Simulation summary

[r2SCAN+rVV10] cesium calcium chloride CsCaCl3 [R-3m, rhombohedral]: density = 2.93 g/cc, cohesive energy (E_coh) = 4.04 eV per atom; vs experimental value: CsCaCl3 (Pm-3m): density = 2.9 g/cm³
[DFT-PBE] gadolinium chromium sulfide Gd2CrS4 [I-42d, tetragonal]: density = 4.75 g/cc, ΔE vs. competing phases = 97 meV per atom, cohesive energy (E_coh) = 4.97 eV per atom